We ran r2SCAN + spin-orbit coupling on holes in Y2C3 [I-43d] (remark: The undoped crystal's own electrons and holes change the coefficient by 10 μV/K or more up to 10²¹ per cm³ at 300 K, up to 10²¹ at 600 K and up to 10²¹ at 900 K, and the second set's often at heavier doping and lower temperature too. Those values, of which some even have their sign reversed, hang on the overlap, and on giving electrons and holes the same relaxation time. r2SCAN can close a real gap. HSE06 gives these bands no gap) and found that its thermoelectric power at 900 K and a carrier density of 1e+18 cm⁻³ is -20 μV K⁻¹, its thermoelectric power at 900 K and a carrier density of 1e+19 cm⁻³ is -20 μV K⁻¹, its thermoelectric power at 900 K and a carrier density of 1e+20 cm⁻³ is -17 μV K⁻¹ and its thermoelectric power at 900 K and a carrier density of 1e+21 cm⁻³ is 6 μV K⁻¹.
When hole carriers in CuSnIrS4 [Imma] is calculated with HSE06 + spin-orbit coupling, the thermoelectric power at 900 K and a carrier density of 1e+18 cm⁻³ is 730 μV K⁻¹, the thermoelectric power at 900 K and a carrier density of 1e+19 cm⁻³ is 532 μV K⁻¹, the thermoelectric power at 900 K and a carrier density of 1e+20 cm⁻³ is 335 μV K⁻¹ and the thermoelectric power at 900 K and a carrier density of 1e+21 cm⁻³ is 150 μV K⁻¹.
We ran r2SCAN + spin-orbit coupling on electrons in the conduction band of Si2Te3S [Cm] (remark: The undoped crystal's own electrons and holes change the coefficient by 10 μV/K or more up to 10¹⁸ per cm³ at 900 K, and the second set's often at heavier doping and lower temperature too. Those values hang on the gap, and on giving electrons and holes the same relaxation time. r2SCAN usually makes a gap too narrow. HSE06 gives these bands a gap of 1.38 eV) and found that its thermoelectric power at 900 K and a carrier density of 1e+18 cm⁻³ is -478 μV K⁻¹, its thermoelectric power at 900 K and a carrier density of 1e+19 cm⁻³ is -370 μV K⁻¹, its thermoelectric power at 900 K and a carrier density of 1e+20 cm⁻³ is -186 μV K⁻¹ and its thermoelectric power at 900 K and a carrier density of 1e+21 cm⁻³ is -68 μV K⁻¹.
We ran r2SCAN + spin-orbit coupling on hole carriers in LiAuF6 [R-3] (remark: The holes are so heavy that they may hop rather than move in bands, which the calculation assumes) and found that its thermoelectric power at 900 K and a carrier density of 1e+18 cm⁻³ is 864 μV K⁻¹, its thermoelectric power at 900 K and a carrier density of 1e+19 cm⁻³ is 666 μV K⁻¹, its thermoelectric power at 900 K and a carrier density of 1e+20 cm⁻³ is 467 μV K⁻¹ and its thermoelectric power at 900 K and a carrier density of 1e+21 cm⁻³ is 267 μV K⁻¹.
When electrons in GaAlTe2 [P-6m2] is calculated with HSE06 + spin-orbit coupling, the thermoelectric power at 900 K and a carrier density of 1e+18 cm⁻³ is -620 μV K⁻¹, the thermoelectric power at 900 K and a carrier density of 1e+19 cm⁻³ is -430 μV K⁻¹, the thermoelectric power at 900 K and a carrier density of 1e+20 cm⁻³ is -238 μV K⁻¹ and the thermoelectric power at 900 K and a carrier density of 1e+21 cm⁻³ is -100 μV K⁻¹.
When holes in SrPt3Al2 [P6/mmm] is calculated with HSE06 + spin-orbit coupling, the thermoelectric power at 900 K and a carrier density of 1e+18 cm⁻³ is -2 μV K⁻¹, the thermoelectric power at 900 K and a carrier density of 1e+19 cm⁻³ is -2 μV K⁻¹, the thermoelectric power at 900 K and a carrier density of 1e+20 cm⁻³ is -2 μV K⁻¹ and the thermoelectric power at 900 K and a carrier density of 1e+21 cm⁻³ is 1 μV K⁻¹.
We ran r2SCAN + spin-orbit coupling on hole carriers in K4BeAs2 [R-3m] (remark: The undoped crystal's own electrons and holes change the coefficient by 10 μV/K or more up to 10¹⁸ per cm³ at 900 K, and the second set's often at heavier doping and lower temperature too. Those values hang on the gap, and on giving electrons and holes the same relaxation time. r2SCAN usually makes a gap too narrow. HSE06 gives these bands a gap of 1.55 eV; The holes are so heavy that they may hop rather than move in bands, which the calculation assumes) and found that its thermoelectric power at 900 K and a carrier density of 1e+18 cm⁻³ is 733 μV K⁻¹, its thermoelectric power at 900 K and a carrier density of 1e+19 cm⁻³ is 624 μV K⁻¹, its thermoelectric power at 900 K and a carrier density of 1e+20 cm⁻³ is 426 μV K⁻¹ and its thermoelectric power at 900 K and a carrier density of 1e+21 cm⁻³ is 224 μV K⁻¹.
We ran HSE06 + spin-orbit coupling on electrons in the conduction band of cubic BaBiO3 [Fm-3m] and found that its thermoelectric power at 900 K and a carrier density of 1e+18 cm⁻³ is -55 μV K⁻¹, its thermoelectric power at 900 K and a carrier density of 1e+19 cm⁻³ is -83 μV K⁻¹ and its thermoelectric power at 900 K and a carrier density of 1e+20 cm⁻³ is -150 μV K⁻¹.